First-principles data

nickel stannate (space group #148) was studied in r²SCAN+U, where its ρ_calc equals 6.71 g cm⁻³ and its energy relative to the most stable decomposition products equals 52 meV per atom.
Within r²SCAN+U, Sr2BiFeO6 (space group P21/m) is found to have a formation energy of -2.15 eV atom⁻¹.
Within r2SCAN meta-GGA, praseodymium trihydride(710) surface (space group #12) is found to have a surface energy per unit area of 0.73 J m⁻².
Y2Mg3As2N2 (space group #166) was studied in r²SCAN+rVV10, where its formation energy equals -1.00 eV atom⁻¹.
manganese fluoride (Mn2F7) (space group #65) was studied in r²SCAN+U, where its formation energy equals -2.57 eV atom⁻¹.
Within r2SCAN meta-GGA, lanthanum zinc oxide (LaZnO2) (space group #14) is found to have a formation energy of -2.60 eV atom⁻¹.
Ba3LaCuAs4 (space group P2/c) (no spin) was studied in r2SCAN meta-GGA, where its atomic volume equals 32.0 Å^3/atom.
Within r²SCAN+rVV10, mercury cadmium telluride (Hg3Cd2Te5) (space group #5) is found to have a ρ_calc of 7.01 g cm⁻³, an energy relative to the most stable decomposition products of 5 meV per atom and a cohesive energy Ec of 2.04 eV atom⁻¹.
scandium germanide (Sc2Ge) (space group #63) was studied in r2SCAN meta-GGA, where its formation energy equals -0.76 eV atom⁻¹.
Within r²SCAN+U, copper thorium oxide (Cu6ThO8) (space group #225) is found to have an atomic volume of 14.0 Å^3/atom.
manganese sulfide (space group #129) was studied in HSE06 hybrid DFT, where its formation energy equals -1.09 eV atom⁻¹. When MnS (amorphous) is measured, the formation enthalpy is -51.1 kcal/mol (298 K, precipitated, pink).
Within r²SCAN+U+rVV10, cobalt indium fluoride (CoInF7) (space group #129) is found to have a formation energy of -2.07 eV atom⁻¹.
Within r2SCAN meta-GGA, titanium ruthenium boride (TiRu3B2) (space group #193) (remark: the magnetic order is undecided) is found to have a magnetic moment of 0.04 Bohr magnetons per atom.
sodium cadmium phosphide (NaCdP) (space group #129) was studied in r2SCAN meta-GGA, where its atomic volume equals 22.1 Å^3/atom.
Ni2SbTe (space group #187) was studied in r2SCAN meta-GGA, where its magnetic moment equals 0.00 Bohr magnetons per atom.
BaSnSb2S6 (space group R-3) was studied in r2SCAN meta-GGA, where its ρ_calc equals 4.22 g cm⁻³, its energy relative to the most stable decomposition products equals 39 meV per atom and its cohesive energy Ec equals 3.62 eV atom⁻¹.